amorphous InGaZnO4 with 6.9 OH per nm², band of the bend of OH bonded to Ga and In (the 4th highest in wavenumber of 4 such; one mode per cell) at the reacting site before the step O-H* + MoO2Cl2 → O-MoO2Cl* + HCl, 1.2 nm² cell by rev-vdW-DF2 (remark: not checked against measurements; one small patch, and a learned potential made the glass; less sure, as it couples to atoms that were held) => infrared intensity (per cell, field normal to the surface) 20 km/mol
α-cristobalite SiO2(101) surface with 4.9 single silanol groups per nm², band of the O-H stretch of OH bonded to Ru and Si (one mode per cell) at the reacting site before the step O-Ru(C5H5)* + HCOOH → O-Ru(O2CH)* + CpH (earlier: RuCp2 binds at O-H and loses Cp as CpH), 1.6 nm² surface cell by rev-vdW-DF2 (remark: not checked against measurements) => infrared intensity (per cell, field normal to the surface) 6.5 km/mol
(111)-oriented silicon with hydrogen surface termination outside the reaction site, band of the symmetric Si-H stretch of SiH2 bonded to Cl and Si (one mode per cell) at the reacting site after the step SiH2Cl2(g) → SiH2Cl* + Cl* (at two neighbouring top atoms (bare Si and bare Si)), 1.2 nm² surface cell by rev-vdW-DF2 (remark: not checked against measurements; the product may have lower forms) => infrared intensity (per cell, field normal to the surface) 5.3 km/mol
bare (0001)-oriented Ru, band of the antisymmetric deformation of CH3 bonded to C (8 modes per cell) at the reacting site after the step SiH3(NiPr2) → SiH3* + NiPr2*, 1.0 nm² surface cell by PBEsol (remark: not checked against measurements; the product may have lower forms) => infrared intensity (per cell, field normal to the surface) 13 km/mol
AlAs(110), clean, band of the C-C stretch of CH3 bonded to C (the lower in wavenumber of 2 such; one mode per cell) at the reacting site after the step AsH2C(CH3)3(g) → AsHC(CH3)3* + H* (at two bonded surface atoms (bare Al and bare As)), 1.4 nm² surface cell by rev-vdW-DF2 (remark: not checked against measurements; the product may have lower forms) => infrared intensity (per cell, field normal to the surface) 0.7 km/mol
hydroxylated monoclinic HfO2(-111), with 2.3 terminal OH and 2.3 bridging OH per nm², band of the antisymmetric Hf-O stretch of O bonded to two Hf (one mode per cell) at the reacting site after the step O-H* + Hf(OMe)4 → O-Hf(OMe)3* + MeOH, 1.3 nm² cell by r²SCAN+rVV10 (remark: not checked against measurements; the product may have lower forms) => infrared intensity (per cell, field normal to the surface) 77 km/mol
bare (111)-oriented Rh, band of the symmetric Rh-N stretch of N bonded to two C and two Rh (mixed with the motion of the slab's own bonds; one mode per cell) at the reacting site after the step SiMe3(NMe2) → SiMe3* + NMe2*, 1.0 nm² surface cell by rev-vdW-DF2 (remark: not checked against measurements; the product may have lower forms) => infrared intensity (per cell, field normal to the surface) 2.1 km/mol
β-Si3N4(0001) (NH2: 6.0 nm⁻², NH: 6.0 nm⁻²), band of the rock of NH2 bonded to Si (mixed with the antisymmetric Si-N stretch of NH bonded to two Si; 2 modes per cell) at the reacting site before the step N-H* + SiH3(NiPr2) → N-SiH3* + HNiPr2, 1.5 nm² surface cell by rev-vdW-DF2 (remark: not checked against measurements; less sure, as it couples to atoms that were held) => infrared intensity (per cell, field normal to the surface) 4.0 km/mol
(0001)-oriented α-Al2O3 with a bare surface, band of the antisymmetric deformation of CH3 bonded to Si (mixed with the umbrella of CH3 bonded to N; antisymmetric deformation of CH3 bonded to N; 5 modes per cell) at the reacting site after the step SiMe2(NMe2)2 → SiMe2(NMe2)* + NMe2*, 1.4 nm² surface cell by PBEsol (remark: not checked against measurements; other bonds also changed, which the equation doesn't show; the product may have lower forms) => infrared intensity (per cell, field normal to the surface) 5.3 km/mol
bare (0001)-oriented Co, band of the symmetric Co-O stretch of O bonded to three Co (one mode per cell) at the reacting site after the step MoO2Cl2 → MoOCl2* + O*, 0.8 nm² surface cell by PBEsol (remark: not checked against measurements; the product may have lower forms) => infrared intensity (per cell, field normal to the surface) 2.2 km/mol
bare (110)-oriented Cu, band of the symmetric Cu-O stretch of O bonded to two Cu and Mo (one mode per cell) at the reacting site after the step MoO2Cl2 → MoO2Cl* + Cl*, 1.1 nm² surface cell by r²SCAN+rVV10 (remark: not checked against measurements; the product may have lower forms) => infrared intensity (per cell, field normal to the surface) 2.3 km/mol
bare (111)-oriented Ir, band of the C-C stretch of CH3 bonded to C (mixed with the bend of CH bonded to two C and Ru; one mode per cell) at the reacting site after the step Ru(EtCp)2 → C14H17Ru* + H* (Ru(EtCp)2 dissociates at a C-H bond of an ethyl's CH3), 1.0 nm² surface cell by PBEsol (remark: not checked against measurements; the product may have lower forms) => infrared intensity (per cell, field normal to the surface) 0.0 km/mol
bare Al(111), band of the Al-Cl stretch of Cl bonded to Al and Mo (2 modes per cell) at the reacting site after the step MoCl5 → MoCl4* + Cl*, 1.1 nm² cell by PBEsol (remark: not checked against measurements; the product may have lower forms) => infrared intensity (per cell, field normal to the surface) 11 km/mol
clean MgO(100) slab, band of the rock of CH3 bonded to N (the highest in wavenumber of 3 such; one mode per cell) at the reacting site after the step SiMe3(NMe2) → SiMe3* + NMe2*, 1.4 nm² surface cell by rev-vdW-DF2 (remark: not checked against measurements; the product may have lower forms) => infrared intensity (per cell, field normal to the surface) 5.4 km/mol
Si0.5Ge0.5(100) bearing OH at the Si end and H at the Ge end of each dimer, zigzagging along the dimer row, band of the rock of CH3 bonded to Si (mixed with the antisymmetric Si-C stretch of CH3 bonded to Si; the 2nd highest in wavenumber of 3 such; 2 modes per cell) at the reacting site after the step O-H* + SiMe3(NMe2) → O-SiMe3* + HNMe2, 1.2 nm² surface cell by rev-vdW-DF2 (remark: not checked against measurements; one random arrangement of the alloy; the product may have lower forms) => infrared intensity (per cell, field normal to the surface) 10 km/mol
GaN(0001), with NH2 on three in four of the top Ga atoms and NH3 on the rest, band of the symmetric N-H stretch of weakly hydrogen-bonded NH2 bonded to Ga (6 modes per cell), 1.0 nm² cell by r²SCAN+rVV10 (remark: not checked against measurements; the slab has an unscreened polarization field) => infrared intensity (per cell, field normal to the surface) 0.7 km/mol
bare (110)-oriented Mo, band of the antisymmetric deformation of CH3 bonded to C (4 modes per cell) at the reacting site after the step Ru(dmbd)(CO)3 → Ru(dmbd)(CO)2* + CO* (dmbd = 2,3-dimethylbutadiene), 1.1 nm² surface cell by PBEsol (remark: not checked against measurements; the product may have lower forms) => infrared intensity (per cell, field normal to the surface) 12 km/mol